[HSE06 (partly with r2SCAN force constants) + T-matrix and Boltzmann transport] 4H-silicon carbide, Cr dopant on a C site, polytype 4H, cubic-like (k) C position, uncharged defect, 2 unpaired e⁻, Cr displaced on relaxation to an interstitial-like position next to the vacated site, directional mean (remark: the same calculation in r2SCAN missed its lab check; leaves out scattering by the defect's spin or reorientation; rough, as it's largely extrapolated to long waves; from a small supercell, whose images affect the defect strongly): lattice thermal conductivity at 300 K (1e21 defects/cm³) = 63.4 W/(m K)
[HSE06 (partly with r2SCAN force constants) + T-matrix and Boltzmann transport] ZnInGaO4 (space group R3m), Pt on Ga's site, ordered model, charge -1, Pt relaxed off the site, no free-carrier scattering, 1e20 defects/cm³, averaged over directions (remark: the same calculation in r2SCAN missed its lab check on dopants that give free carriers; the defect's scattering is probably a little low; the real, disordered material conducts heat much less well): lattice thermal conductivity at 300 K (with only the defect's force-constant change) = 20.5 W/(m K)